First-principles data

Compound; Symmetry; System; Functional; Minimum Cl-Mo distance [angstrom]; Offset Δr(Cl) from the lattice site [angstrom]
Mo; Im-3m; Cu_Mo–Cl_Mo defect pair, 108-site supercell, 2.87 Å apart, on lattice sites 3.15 Å apart, sharing 4 host neighbours; DFT-r2SCAN; 2.47; 0.49